Calculations on a Zn atom (with a share of the trapped electrons; neighbours O at 2.07, 2.09 and 2.11 Å; nearest metal Zn at 2.79 Å; 1.62 Å from the defect) at an O vacancy (charge 0; the missing O was bonded to 1 In and 3 Zn; nearest metals Zn at 1.6 Å, In at 1.7 Å, Zn at 1.8 Å, Zn at 2.8 Å and Zn at 3.3 Å) in amorphous InGaZnO4 with HSE06 on r2SCAN geometries (remark: such values missed their lab check; a learned potential made the glass; includes a lasting rearrangement of the glass) yield a quadrupole coupling C_Q of ⁶⁷Zn of -13.9 MHz and a field-gradient asymmetry η of 0.38. With LAK on r2SCAN geometries, we obtain for a Zn atom (bonded to 4 O at 1.93 to 2.06 Å) in amorphous In-Zn mixed oxide with a molar In-to-Zn ratio of 1:1 (quenched sample no. 2, free of defects) (remark: such values missed their lab check; a learned potential made the glass) a quadrupole coupling C_Q of ⁶⁷Zn of 16.2 MHz.